Simulation summary

At the HSE06 hybrid DFT level, Ge shows a computed band gap Eg of 0.32 eV. At the SCAN level, orthorhombic CsPbBr3 shows a computed band gap Eg of 3.15 eV. At the DFT (PBEsol) level, Cs2RbBiF6 (Fm-3m) shows a hole effective mass mh* harmonically averaged over directions of 1.440 mₑ. At the DFT (PBEsol) level, cubic Pr3InN (No. 221) (-1.6% biaxial strain in the (001) plane) shows a magnetic moment of 1.35 μ_B/atom.